First-principles data

## hexagonal boron nitride, H in an interstitial position adjacent to a N-site vacancy, at the measured lattice, charge -1, spin 1/2, about Cs symmetry, nucleus: B with 3 N at 1.44 to 1.47 Å, 2.67 Å from the atom with the most spin, mean of 2 alike
HSE results
remark: in a test radical the isotropic part was over 25% off the all-electron value
smallest-magnitude principal value of the ¹¹B hyperfine tensor: 0.28 MHz
boron-11 HFC principal value (second largest in magnitude): 1.52 MHz
largest-magnitude principal value of A(¹¹B): 3.43 MHz
core-polarization correction to the ¹¹B Fermi-contact hyperfine coupling: -1.60 MHz

## 4H-silicon carbide, B substitutional on C adjacent to a B substitutional on C, 4H polytype, charge -1, spin 1/2, on the quasi-cubic site of C and the quasi-cubic site of C, about Cs symmetry, nucleus: B with 4 Si at 1.92 to 1.96 Å, part of the defect and with the most spin, mean of 2 alike
HSE results
remark: in a test radical the isotropic part was over 25% off the all-electron value
smallest-magnitude principal value of the ¹¹B hyperfine tensor: 4.48 MHz
boron-11 HFC principal value (second largest in magnitude): 5.34 MHz
largest-magnitude principal value of A(¹¹B): 55.5 MHz
core-polarization correction to the ¹¹B Fermi-contact hyperfine coupling: -22.0 MHz